First-principles data

formula, space group, system, theory, remark, result
4H-SiC, No. 186, "F interstitial neighboring vanadium replacing Si, 4H polytype, charge +1, spin 1/2, on the quasi-cubic site of Si, about C1 symmetry, nucleus: Si with 4 C at 1.82 to 1.97 Å and 1 V at 2.57 Å, 2.57 Å from the atom with the most spin", DD-PBE0 on HSE06 geometries, -, spin-up minus spin-down electron count in the atom's Voronoi cell 0.015 electrons
monoclinic HfO₂, -, "Ti–Sn defect pair (Ti_{Hf}–Sn_{Hf}), charge +1, spin 1/2, about C1 symmetry, nucleus: O with 3 Hf at 2.03 to 2.15 Å, 2.72 Å from the atom with the most spin", PBEsol on HSE06 geometries, -, isotropic ¹⁷O hyperfine constant A_iso -5.32 MHz; A_dip(¹⁷O) (A∥ = A_iso + 2A_dip) -10.0 MHz; CQ(¹⁷O) 0.96 MHz; spin-up minus spin-down electron count in the atom's Voronoi cell 0.064 electrons
a-GeSe₂, -, "one CO2 molecule, lowest-energy interstitial site of one cell, centre 1.73 Å from the nearest pristine host atom, shortest contact with the host O···Se 3.04 Å", r²SCAN+rVV10, not checked against measurements; a learned potential made the glass; counted from a lower form of the glass, "insertion energy (from the gas phase, negative when bound) -0.44 eV; solution-energy zero-point correction ΔE_ZPE 0.02 eV"
dissociation of adsorbed HCOOH into adsorbed COOH and H on CH₂CHCHCH₂-precovered Ru(0001) (2.0 CH₂CHCHCH₂ per nm²), -, 1.02 nm² of surface per periodic cell, optB88-vdW//rev-vdW-DF2, the same calculation in rev-vdW-DF2 missed its lab check on clean surfaces' barriers; any barrier to entering the layer is left out, "apparent activation barrier, referenced to the gas-phase reactant -0.57 eV"
a-WO₃, -, one He atom, r²SCAN+rVV10, "not checked against measurements; a learned potential made the glass; its cells are open ones, with large voids; in some cells counted from a lower form of the glass", "solution energy at the most stable site (relative to the free gas, negative if bound, median of 3 cells) -0.02 eV; ΔE_sol with ZPE (most stable site, relative to the free gas, < 0 if bound, median of 3 cells) -0.01 eV"
RuTi, No. 221, "vacancy-mediated migration of Ni, Ru-site species + V_Ru pair, chemical-potential range cut off by elemental precipitation or spontaneous vacancies, stability against other compounds not imposed", r2SCAN, this method missed its lab check; an upper bound; diffusion in real samples may be far faster, activation energy for diffusion including vacancy formation in the ruthenium-rich limit 6.96 eV; activation energy for diffusion including vacancy formation in the titanium-rich limit 5.26 eV
β-Si3N4(0001) with 6.0 NH2 and 6.0 NH per nm², -, "N atom (in C8H20N3W; bonded to 2 H and W) of the adsorbed product of the step N-W(NtBu)2(NMe2)* + NH3 → N-W(NtBu)2(NH2)* + HNMe2 (earlier: W(NtBu)2(NMe2)2 binds at N-H and loses NMe2 as HNMe2), coverage 0.67 per nm²", r²SCAN+rVV10, the product may have lower forms, d(N–H) 1.01 angstrom; d(N–W) 1.96 angstrom; height relative to the topmost heavy atom of the surface before adsorption 2.4 angstrom
"(CH₃)₃CN-elimination step of adsorbed Mo((CH₃)₃CN)2(N(CH₃)₂)2 on Mo(321) at an B areal density of 16.2 nm⁻², yielding Mo((CH₃)₃CN)(N(CH₃)₂)2* and (CH₃)₃CN*", -, 1.67 nm² of surface per periodic cell, harmonic transition-state theory on RPBE//rev-vdW-DF2, "the barrier may be far too high, as the path may not begin at the reactant's lowest pose; the surface itself rearranges; only an estimate, as no saddle converged; may be too fast, as any rise to the separated fragments isn't counted", common logarithm of the reaction probability per molecule striking the surface from the gas at 300 °C -16.9
Ti5Si3, P63/mcm, "Mn5Si3-type structure, in tension along [2-1-10], other stresses relaxed", r2SCAN, "run without spin, though a magnetic state lies lower at the highest stress", transverse strain perpendicular to the loading direction and to [0001] at 1% tensile strain -0.4 %; transverse strain perpendicular to the loading direction and to [0001] at 2.5% tensile strain -0.9 %; transverse strain perpendicular to the loading direction and to [0001] at 5% tensile strain -1.7 %; transverse strain perpendicular to the loading direction and to [0001] at 7.5% tensile strain -2.4 %; transverse strain perpendicular to the loading direction and to [0001] at 10% tensile strain -3.0 %; transverse strain perpendicular to the loading direction and to [0001] at 12.5% tensile strain -3.6 %
"dissociation of adsorbed Co(CH₂CHCH₂)(CO)₃ into adsorbed Co(CH₂CHCH)(CO)₃ and H on the I-covered, Si-terminated CoSi₂(111) surface (6.1 I nm⁻²)", -, 1.49 nm² of surface per periodic cell, harmonic transition-state theory on r²SCAN+rVV10//rev-vdW-DF2, "the same calculation in rev-vdW-DF2 missed its lab check on clean surfaces' barriers; the barrier may be far too high, as the path may not begin at the reactant's lowest pose; the layer rearranges into a higher form than its reference, and a lower one may exist; the search may have missed a lower arrangement of the layer; may be too fast, as any rise to the separated fragments isn't counted", "log10(k1/s⁻¹), forward step, T = 200 °C 2.1; log10(k1/s⁻¹), forward step, T = 300 °C 3.9; log10(k1/s⁻¹), forward step, T = 400 °C 5.2; log10 of the unblocked reaction probability per gas-surface encounter at 300 °C (no blocking by the layer) -9.3"
"dissociation of adsorbed Si₃H₈ into adsorbed SiH₃SiH₂SiH₂ and H on the Br-covered, Si-terminated NbSi₂(101̄2) surface (6.5 Br nm⁻²)", -, 1.53 nm² of surface per periodic cell, rev-vdW-DF2, "this method missed its lab check on clean surfaces' barriers; the surface itself rearranges; an adsorbed state may be short-lived; the layer rearranges into a higher form than its reference, and a lower one may exist; the barrier may be far too high, as the top wasn't joined to the reactant; getting through the layer probably has a higher barrier; no saddle, as the path falls straight to the products", proposed-path barrier height above the adsorbed initial state 0.42 eV; proposed-path E_max relative to infinitely separated product adsorbates 0.65 eV
HfO₂ with the monoclinic P21/c structure and dual cation substitution by La (6.25%) and Nb (6.25%), -, "coherent with the (001) plane of the polar phase at +2% biaxial strain, in its own most stable orientation, one SQS supercell (Hf₂₈La₂Nb₂O₆₄)", r²SCAN+rVV10, not checked against measurements, relative energy (polar Pca2_1 film = 0) -54.2 meV per formula unit